regular Ga–O bond near the SiO2/GaN interface on the polar faces, 0.0 Å into the GaN from interface 1, the Ga face, (0001), of GaN against SiO2, total charge 0, reaction: Ga-O + H2 → Ga-H + H-O | RPBE (remark: one path at one site in one model; an end point may not be fully relaxed; not checked against measurements) | energy change from the isolated neutral site and gaseous H2 to the initial state 0.28 eV | ETS − E(site⁰) − E(H2, gas) 0.44 eV | energy change from the isolated neutral site and gaseous H2 to the final state -0.51 eV